monoclinic Cd4Sn3GeAs8 (space group C2) | vdW-DF-cx (remark: doubtful: it includes the strain energy of another functional's geometry) | formation energy referenced to the I-42d phases of CdSnAs2 and CdGeAs2: 3.647 meV atom⁻¹
monoclinic Hf3TaS2Se6 (space group P2/m), 2D slab, 2 ML | rev-vdW-DF2 (remark: doubtful) | average DOS within approximately ±0.2 eV of the Fermi level: 0.371 states/eV per atom
Ca2Au4AgGa3 (space group P-4m2), Al substituting for Ga (8-fold site), 16.7% Al | HSE06 | average DOS within approximately ±0.4 eV of the Fermi level: 0.361 states/eV per atom
Li2BaGeO4 (space group I-42m), (100) surface, 13.4 Å film | rVV10 (remark: doubtful: it includes the strain energy of another functional's geometry) | specific surface energy: 0.97 J m⁻²
Ba2GeBi2 (space group C2/m) | r²SCAN | shortest interatomic distance: 2.795 angstrom
trigonal TiNbMo (space group P3m1) | PBEsol | average DOS within approximately ±0.4 eV of the Fermi level: 1.143 states/eV per atom
monoclinic Sc4ZrRh (space group C2/m), (110) surface plane, 9.4 Å thin film | r²SCAN | specific surface energy: 1.59 J m⁻²
tetragonal ScRh2Si2 (space group I4/mmm) | PBEsol | lowest zone-center optical phonon frequency (negative if imaginary): 144.4 cm⁻¹
rock-salt plutonium bismuthide, La-on-Pu substitution (La_Pu), site fraction 1/16 | PBEsol | average DOS within approximately ±0.4 eV of the Fermi level: 3.635 states/eV per atom | electron spin polarization in an energy window around EF: 92.44 % | total magnetic moment per cell: 76.16 Bohr magnetons | max. atomic spin moment ms: 4.960 Bohr magnetons
monoclinic Ba2Mg6In (space group C2/m), (100) surface plane, 10.6 Å thin film | HISS (remark: doubtful) | average DOS within approximately ±0.2 eV of the Fermi level: 0.616 states/eV per atom
Ti2Sn (space group P63/mmc), Si substituting for Ti (11-fold site), 1 in 24 | MACE-MPA-0 (machine-learned potential) | energy of substitution: 1.11 eV
RuCu6Ni2 (space group Immm) | HSE06 (remark: doubtful) | volume: 12.3 Å3/atom
r-TiAl2, Co-on-Al substitution (Co_Al) (next to 8 Al and 4 Ti), site fraction 1/16 | HSE06 | energy of substitution: 1.00 eV
triclinic LiInF3 (space group P-1), (110) surface plane, 8.8 Å thin film | PBEsol | specific surface energy: 0.74 J m⁻²
rhombohedral Pd2Ni2Zn3 (space group R-3m), (10-11) surface plane, 7.0 Å thin film | TM | workfunction: 4.31 eV
GaAlSe3, neutral Al-on-Ga antisite (Al_Ga) in a sheet, 30-atom simulation cell | r²SCAN | thickness between the outermost atoms: 8.678 angstrom | mean outward relaxation of the nearest neighbours around the defect: -0.030 angstrom | largest displacement of a host atom: 0.053 angstrom
rhombohedral TiV7 (space group R-3m), Mo-on-Ti substitution (Mo_Ti), site fraction 1/4 | PBEsol | average DOS within approximately ±0.4 eV of the Fermi level: 1.589 states/eV per atom
tetragonal Mg2Rh5GaB2 (space group P4/mbm), Cl-on-B substitution (Cl_B), site fraction 1/8 | r²SCAN | a-axis lattice constant: 9.362 angstrom | cell parameter along the c axis: 2.966 angstrom | average bond length at the dopant site (6 nearest neighbors): 2.305 angstrom | relative change in volume per atom: 2.499 %
orthorhombic Y3Cu2 (space group Cmmm) | mBEEF (remark: doubtful: it includes the strain energy of another functional's geometry) | heat of formation: -0.22 eV per atom
trigonal TaSi2C3 (space group P3m1), (11-20) surface plane, 8.5 Å thin film | r²SCAN | average DOS within approximately ±0.2 eV of the Fermi level: 0.313 states/eV per atom
In2GeS (space group I-42d), (110) surface, 4.2 Å film | HSE06 | electron affinity: 3.42 eV
In3Se2S2 (space group Imma) | rSCAN (remark: doubtful: it includes the strain energy of another functional's geometry) | formation energy referenced to the Fd-3m phases of In3S4 and In3Se4: 5.772 meV atom⁻¹
tetragonal BaSrTe2 (space group P4/mmm), (110) surface plane, 17.0 Å thin film | HSE06 | specific surface energy: 0.26 J m⁻²
orthorhombic Ga5As3Se3 (space group Pmm2) | HISS | compression modulus: 55 GPa
trigonal Ba3HfTiMnO9 (space group P3m1) | PBEsol | volume: 12.7 Å3/atom
rhombohedral ScIr2Ga4 (space group R-3m), (0001) surface plane, 13.8 Å thin film | PBEsol | average DOS within approximately ±0.2 eV of the Fermi level: 0.532 states/eV per atom
Pd2Se3, neutral Pd vacancy (V_Pd) in a sheet, 20-atom simulation cell | LDA (remark: doubtful) | total magnetic moment per cell: 0.359 Bohr magnetons | max. atomic spin moment ms: 0.059 Bohr magnetons
cubic CrFeSi (space group F-43m), (110) surface plane, 16.8 Å thin film | TM | specific surface energy: 3.23 J m⁻²
Zr2CoGa3, (10-10) film, about 9 Å thick (on the ordered crystal's own axes), with Sn for the outermost Ga | BEEF-vdW | workfunction: 3.97 eV
orthorhombic Sc2Zn (space group Pnma), (100) surface plane, 6.1 Å thin film | r²SCAN | specific surface energy: 1.60 J m⁻²
monoclinic Ga3InSe2S2 (space group Cm) | rev-vdW-DF2 | conduction-band effective mass: 0.12 m₀
L10 VRh, (110) surface plane, 15.3 Å thin film | r2SCAN+rVV10 | average DOS within approximately ±0.2 eV of the Fermi level: 1.011 states/eV per atom